First-principles data

Calculations on the reaction SiH3CH3(g) → SiH2CH3* + H* (dissociative adsorption; SiH2CH3 goes to the Si rest atom and H to the Si adatom) at an adatom and the nearest rest atom (bare Si and bare Si) on clean Si(111)-2×2 adatom surface (1.54 nm² cell) with HSE06-D3(BJ)//r2SCAN+rVV10 (remark: not checked against measurements) yield an adsorption energy before reaction, E(adsorbed) − E(separated) of -0.45 eV and an energy of reaction, from isolated reactants to product of -2.22 eV.

With ωB97M-V//r2SCAN+rVV10, we obtain for the reaction O-HfBr3* + NH3 → O-HfBr2(NH2)* + HBr (co-reactant's ligand exchange; following O-H* + HfBr4 → O-HfBr3* + HBr; the grafted Hf is bonded to one O and one OH of the surface) on α-cristobalite SiO2(101) with 4.9 single silanols per nm² (1.63 nm² cell) (remark: not checked against measurements) an adsorption energy before reaction, E(adsorbed) − E(separated) of -1.24 eV, a net reaction energy including product desorption, from separated reactants to separated products of 0.92 eV, a ΔE_rxn from the separated reactants to the separated products, at the most favourable site found of 0.80 eV, a reaction energy excluding product desorption (separated reactants to adsorbed products) of 0.50 eV and a desorption energy of the gaseous product of 0.43 eV.

Calculations on the etch step (*N)3Si(NH2) + HF(g) → (*N)2SiF(NH2) + *NH (HF breaking the Si-N back bond) on amorphous Si3N4 slab bearing 4.3 NH2 and 4.3 NH per square nanometer of surface (at the Si that starts bonded to N at 1.73, N at 1.73, N at 1.79 and N at 1.79 Å, whose 1.79 Å bond breaks, 1.16 nm² cell) with rev-vdW-DF2//r2SCAN+rVV10 (remark: not checked against measurements; one patch of a glass that a learned potential made; one site of one small amorphous model; the surface is metastable, as it has a lower form) yield an E_ads = E(surface + reactant) − E(surface) − E(reactant) of -0.73 eV and an E(product) − E(separated reactants) at the best site found of -1.90 eV.

Calculations on the reaction SbH3(g) → SbH2* + H* (dissociative adsorption; SbH2 goes to the Si atom and H to the Ge atom) at the two atoms of one dimer (bare Si and bare Ge) on clean Si(001) 2×1 (2.36 nm² cell) with RPBE//r2SCAN+rVV10 (remark: not checked against measurements) yield an adsorption energy before reaction, E(adsorbed) − E(separated) of -0.41 eV and an energy of reaction, from isolated reactants to product of -1.47 eV.